Computed values

| formula | symmetry | case | functional | remark | result |
|---|---|---|---|---|---|
| K4Ag2AsBi | Amm2 | - | DFT (PBEsol) | without LO-TO splitting | highest zone-center phonon frequency 212 cm-1 |
| Pb3La5Cl | P63/mcm | - | DFT (r2SCAN) | - | lowest optical phonon at the zone centre (negative if imaginary) 38.12 cm⁻¹ |
| SnPbSe3 | R3m | - | rev-vdW-DF2 | - | density of states within about 0.2 eV of the Fermi level 0.288 states/eV per atom |
| VZrSr2O6 | P4/mmm | +4.5% biaxial strain in the (001) plane | DFT (PBEsol) | - | density of states at the Fermi level 0.285 states/eV per atom; spin polarisation near the Fermi level 100 %; largest spin moment on one atom 0.958 μB |